Compound	Symmetry	System	Functional	Remark	Substitution energy [eV]
Ca2Pd3AuAl4	P-4m2	Zr substituting for Ca, 1 in 8	HSE	doubtful: it includes the strain energy of another functional's geometry	0.58